Q: What does PBEsol give for Cr4Cd2CAs (space group P-3m1) (remark: not the ground state; doubtful; without LO-TO splitting)?
A: The top zone-centre optical mode is 729 cm^-1.

Task: estimate the OFR2 result for Ga2MnBa2O6 (space group R-3m) (remark: doubtful: it includes the strain energy of another functional's geometry).
Answer: formation energy from the elements -2.13 eV/atom

Q: What does PET-OMat-S (machine-learned potential) give for NiCo4Fe (space group P6/mmm)?
A: The elastic modulus C44 is 31.13 GPa, the Poisson's ratio (Hill) is 0.347, the polycrystalline longitudinal elastic wave velocity vl is 5.535 km s⁻¹, the S-wave velocity of the polycrystalline material is 2.682 km s⁻¹ and the Debye temperature from elastic constants is 401.7 K.

Task: estimate the rVV10 result for As3SeS2Cl3 (space group R3).
Answer: a-axis length 6.424 Å, c-axis length 17.84 Å, crystallographic density Dx 3.705 g/cm³ and mean distance to the closest neighbouring atom 2.603 Å